Computed values

underdense amorphous InGaZnO4 of density 5.53 g/cm³, O atom (neighbours In at 2.09 Å (which has 5 O), In at 2.14 Å (4 O), In at 2.21 Å (5 O), In at 2.21 Å (6 O)), undefected host, quenched structure no. 7, broadening width 1 eV, energies corrected to reproduce the experimental peak in ZnO; LAK with a full core hole on r2SCAN geometries (remark: not checked against measurements; a learned potential made the glass); peak absorption cross section at the oxygen K edge (1st peak out of 3) 1.04 Mb; maximum cross-section σ_max of O K-edge absorption peak 2 of 3 0.72 Mb; O K-edge absorption cross section at the 3rd of 3 peaks 0.61 Mb